non-crystalline In–Ga–Zn oxide with [In]:[Ga]:[Zn] = 2:2:1, O atom (bonded to 3 In and 1 Ga at 1.96 to 2.22 Å), quenched, defect-free, sample ID 7 by r²SCAN with semicore states (remark: such values missed their lab check; a learned potential made the glass; the sign means little, as η is near 1) => quadrupole coupling C_Q of ¹⁷O 1.94 MHz
amorphous In-Zn-O with In:Zn = 1:3, O atom (bonded to 3 Zn; to 1 In and 3 Zn without the defect; 1.82 Å from the defect) at interstitial H (charge -1; as a hydroxyl; nearest metals Zn at 2.6 Å, In at 2.7 Å, In at 2.8 Å, Zn at 2.9 Å and Zn at 2.9 Å) by HSE06 on r²SCAN geometries (remark: such values missed their lab check; a learned potential made the glass; it may ionize in a larger cell; metals trap two of the electrons, and in HSE06 such forms are almost never as stable as charge +1) => quadrupole coupling C_Q of ¹⁷O 2.51 MHz
non-crystalline In–Ga–Zn oxide with [In]:[Ga]:[Zn] = 5:1:3, O atom (bonded to 1 In and 2 Ga; 3.05 Å from the defect) at an O vacancy (charge 0; the missing O was bonded to 2 In, 1 Ga and 1 Zn; nearest metals In at 1.6 Å, In at 2.0 Å, Zn at 2.5 Å, Ga at 2.8 Å and Zn at 3.6 Å) by r²SCAN (remark: such values missed their lab check; a learned potential made the glass) => quadrupole coupling C_Q of ¹⁷O 5.30 MHz, field-gradient asymmetry η 0.22
a-InGaZnO4 cooled at a rate of 270 × 10¹² K/s, O atom (bonded to 1 In, 1 Ga and 1 Zn; 3.54 Å from the defect) at interstitial H (charge -1; as H on metal; nearest metals Zn at 1.6 Å, In at 1.8 Å, Zn at 3.0 Å, Ga at 3.2 Å and In at 3.3 Å) by LAK on r²SCAN geometries (remark: such values missed their lab check; a learned potential made the glass; usually not the lowest form at this charge; includes a lasting rearrangement of the glass) => quadrupole coupling C_Q of ¹⁷O 3.89 MHz
amorphous In-Ga-O with In:Ga = 1:1, O atom (bonded to 1 In and 2 Ga at 1.84 to 2.08 Å), quenched, defect-free, sample ID 4 by HSE06 on r²SCAN geometries (remark: such values missed their lab check; a learned potential made the glass) => quadrupole coupling C_Q of ¹⁷O 5.79 MHz
amorphous In-Ga-O with In:Ga = 3:1, O atom (bonded to 3 In and 1 Ga at 1.86 to 2.55 Å), quenched, defect-free, sample ID 1 by r²SCAN (remark: such values missed their lab check; a learned potential made the glass) => quadrupole coupling C_Q of ¹⁷O 3.45 MHz, field-gradient asymmetry η 0.62
amorphous Ga2O3 (a-Ga2O3), O atom (bonded to 3 Ga; 3.47 Å from the defect) at interstitial H (charge +1; as a hydroxyl; nearest metals Ga at 2.4 Å, Ga at 2.5 Å, Ga at 2.5 Å, Ga at 2.7 Å and Ga at 2.8 Å) by LAK on r²SCAN geometries (remark: such values missed their lab check; a learned potential made the glass) => quadrupole coupling C_Q of ¹⁷O 5.77 MHz
amorphous In2O3 (a-In2O3), O atom (bonded to 3 In; 3.16 Å from the defect) at an O vacancy holding two H (charge +2; as one H on metal and a hydroxyl; the missing O was bonded to 4 In; nearest metals In at 2.0 Å, In at 2.1 Å, In at 2.7 Å, In at 2.8 Å and In at 3.8 Å) by r²SCAN (remark: such values missed their lab check; a learned potential made the glass) => quadrupole coupling C_Q of ¹⁷O 5.82 MHz, field-gradient asymmetry η 0.14
non-crystalline In–Ga–Zn oxide with [In]:[Ga]:[Zn] = 2:1:1, O atom (bonded to 1 In, 1 Ga and 1 Zn; 2.97 Å from the defect) at an O vacancy holding one H (charge -1; as H on metal; the missing O was bonded to 1 In and 2 Ga; nearest metals Ga at 1.8 Å, In at 2.1 Å, Ga at 2.7 Å, In at 3.2 Å and Zn at 3.3 Å) by LAK on r²SCAN geometries (remark: such values missed their lab check; a learned potential made the glass; it may ionize in a larger cell; metals trap two of the electrons, and in HSE06 such forms are almost never as stable as charge +1; includes a lasting rearrangement of the glass) => quadrupole coupling C_Q of ¹⁷O 4.97 MHz
non-crystalline In–Ga–Zn oxide with [In]:[Ga]:[Zn] = 5:1:6, O atom (bonded to 3 In and 1 Zn; 3.63 Å from the defect) at interstitial H (charge +1; as a hydroxyl; nearest metals Zn at 2.5 Å, In at 2.5 Å, Ga at 2.6 Å, Zn at 2.7 Å and Zn at 3.0 Å) by HSE06 on r²SCAN geometries (remark: such values missed their lab check; a learned potential made the glass; includes a lasting rearrangement of the glass) => quadrupole coupling C_Q of ¹⁷O -0.81 MHz
non-crystalline In–Ga–Zn oxide with [In]:[Ga]:[Zn] = 4:1:1, O atom (bonded to 2 In and 1 Ga; 3.23 Å from the defect) at interstitial H (charge -1; as a hydroxyl; nearest metals In at 2.5 Å, Zn at 2.6 Å, In at 2.7 Å, In at 2.7 Å and In at 3.0 Å) by LAK on r²SCAN geometries (remark: such values missed their lab check; a learned potential made the glass; it may ionize in a larger cell; metals trap two of the electrons, and in HSE06 such forms are almost never as stable as charge +1) => quadrupole coupling C_Q of ¹⁷O 3.16 MHz
non-crystalline In–Ga–Zn oxide with [In]:[Ga]:[Zn] = 10:1:1, O atom (bonded to 3 In at 2.14 to 2.20 Å), quenched, defect-free, sample ID 1 by r²SCAN with semicore states (remark: such values missed their lab check; a learned potential made the glass; the sign means little, as η is near 1) => quadrupole coupling C_Q of ¹⁷O 1.98 MHz
non-crystalline In–Ga–Zn oxide with [In]:[Ga]:[Zn] = 3:1:1, O atom (bonded to 4 In; 2.81 Å from the defect) at interstitial H (charge -1; as H on metal; nearest metals In at 1.8 Å, In at 2.2 Å, Ga at 2.9 Å, In at 3.0 Å and Zn at 3.7 Å) by HSE06 on r²SCAN geometries (remark: such values missed their lab check; a learned potential made the glass; usually not the lowest form at this charge; includes a lasting rearrangement of the glass) => quadrupole coupling C_Q of ¹⁷O 4.19 MHz
amorphous In-Zn-O with In:Zn = 1:2, O atom (neighbours Zn at 1.99 Å (which has 4 O), Zn at 2.01 Å (4 O), In at 2.14 Å (5 O), In at 2.31 Å (6 O); 2.35 Å from the defect) at interstitial H (charge -1; as H on metal; nearest metals Zn at 1.5 Å, In at 2.2 Å, Zn at 2.5 Å, In at 2.6 Å and Zn at 2.8 Å) by r²SCAN (remark: such values missed their lab check; a learned potential made the glass; usually not the lowest form at this charge; includes a lasting rearrangement of the glass) => quadrupole coupling C_Q of ¹⁷O 2.81 MHz, field-gradient asymmetry η 0.40
non-crystalline In–Ga–Zn oxide with [In]:[Ga]:[Zn] = 1:1:4, O atom (bonded to 2 In and 2 Zn; 3.75 Å from the defect) at interstitial H (charge -1; as a hydroxyl; nearest metals Zn at 2.5 Å, In at 2.5 Å, Zn at 2.6 Å, Zn at 2.6 Å and In at 2.7 Å) by HSE06 on r²SCAN geometries (remark: such values missed their lab check; a learned potential made the glass; it may ionize in a larger cell; metals trap two of the electrons, and in HSE06 such forms are almost never as stable as charge +1; includes a lasting rearrangement of the glass) => quadrupole coupling C_Q of ¹⁷O 3.20 MHz
amorphous Ga-Zn oxide (Ga:Zn = 2:1), O atom (bonded to 4 Ga at 1.89 to 2.18 Å), defect-free, quenched sample 2 by HSE06 on r²SCAN geometries (remark: such values missed their lab check; a learned potential made the glass) => quadrupole coupling C_Q of ¹⁷O 3.48 MHz
amorphous Ga-Zn-O with Ga:Zn = 1:1, O atom (bonded to 1 Ga and 3 Zn; 2.64 Å from the defect) at an O vacancy holding two H (charge 0; as two H on metals; the missing O was bonded to 2 Ga and 1 Zn; nearest metals Ga at 1.8 Å, Zn at 1.9 Å, Ga at 2.2 Å, Zn at 3.2 Å and Ga at 3.2 Å) by LAK on r²SCAN geometries (remark: such values missed their lab check; a learned potential made the glass) => quadrupole coupling C_Q of ¹⁷O -2.88 MHz
non-crystalline In–Ga–Zn oxide with [In]:[Ga]:[Zn] = 2:1:2, O atom (bonded to 1 In and 3 Zn; 3.66 Å from the defect) at an O vacancy holding one H (charge +1; as H on metal; the missing O was bonded to 2 In and 2 Zn; nearest metals In at 2.1 Å, In at 2.3 Å, Zn at 2.5 Å, Zn at 3.1 Å and In at 3.7 Å) by r²SCAN (remark: such values missed their lab check; a learned potential made the glass; the sign means little, as η is near 1) => quadrupole coupling C_Q of ¹⁷O 2.19 MHz, field-gradient asymmetry η 0.92